Compound	Symmetry	System	Theory	Result
AlAu(100) surface	I4/mcm, tetragonal	film thickness 13.1 Å	MVS	D(E) averaged from about 0.2 eV below to about 0.2 eV above E$_{F}$ 0.233 states/eV per atom
CuMoPt$_{2}$	P4/mmm, tetragonal	-	PET-OMat-S (machine-learned potential)	formation energy per atom -0.29 eV/atom
C$_{5}$Hf$_{2}$Ti$_{6}$	Cm, monoclinic	Mo incorporated on the Hf sublattice (4-fold site), site fraction 1/4	r²SCAN+SOC	D(E) averaged from about 0.4 eV below to about 0.4 eV above E$_{F}$ 0.443 states/eV per atom
Ag$_{6}$NbS$_{8}$Ta	P$\bar{4}$m2, tetragonal	-	HISS+SOC	theoretical largest E$_{g}$ near the Fermi energy 2.929 eV; theoretical ε(lowest unoccupied) − ε(highest occupied) 2.929 eV